Computed values

When In4Al3NAs6 (R3m) is calculated with DFT-PBEsol, the calculated band gap is 0.00 eV.

We ran DFT-PBEsol on Sc₆O (P3̄1m) and found that its lowest optical phonon at the zone centre (negative if imaginary) is 153.0 cm⁻¹.

We ran DFT (LDA) on Sr4GeS5 (I4/m) and found that its calculated smallest direct gap is 1.923 eV.

We ran DFT-PBEsol on CdPb4S4Se (R3m) (+0.75% uniaxial strain along [11-20]) and found that its hole mass (harmonic mean over directions) is 0.192 m_e, its energy relative to the unstrained cell is 0.239 meV/atom and its uniaxial stress, positive in tension is 0.441 GPa.

When EuCu₂Si₂ (I4/mmm) is calculated with rMS-RPBEl, the density of states within about 0.2 eV of the Fermi level is 1.224 states/eV per atom, the spin polarisation near the Fermi level is 75.15 % and the largest spin moment on one atom is 6.431 μB.

We ran DFT-PBEsol on Sr2Mo2CP2 (C2/m) and found that its density of states within about 0.2 eV of the Fermi level is 0.649 states/eV per atom.

When CdMnTe2 (Cm) (+1% biaxial strain in the (001) plane) is calculated with DFT-PBEsol, the largest spin moment on one atom is 4.132 μB, the energy relative to the unstrained cell is 1.259 meV/atom and the mean in-plane stress, positive in tension is 0.652 GPa.

When tetragonal perovskite KNbO₃ (under +1.8% shear between [110] and [001]) is calculated with WC (remark: doubtful), the hole mass (harmonic mean over directions) is 1.505 m_e.

We ran TM on Y₃MoO₆ (R3̄) (remark: doubtful: a missing or small moment may come from starting with too little spin, or none) and found that its density of states within about 0.4 eV of the Fermi level is 0.592 states/eV per atom.

We ran DFT (r2SCAN) on GeIrF₆ (R3̄) and found that its density is 6.132 g/cm³, its mean distance to the nearest neighbour is 1.889 Å, its lattice constant a is 5.060 Å, its lattice constant c is 13.88 Å and its mean distance from the Ge site to its 6 nearest neighbours is 1.859 Å.

When SnPbSeTe (P4/nmm) ((001) biaxial strain, ε = +0.75%) is calculated with rev-vdW-DF2, the energy relative to the unstrained cell is 1.307 meV/atom and the mean in-plane stress, positive in tension is 0.919 GPa.

When AuNiCo₆In₄ (P3m1) is calculated with MACE-MPA-0 (machine-learned potential), the bulk modulus is 125 GPa.